Calculated properties

Calculations on a neutral O vacancy (4-fold site) in In6ReO12 (R-3) (38-atom cell, from the pure elements) with LDA (remark: doubtful: it includes the strain energy of another functional's geometry) yield a formation energy of 3.75 eV.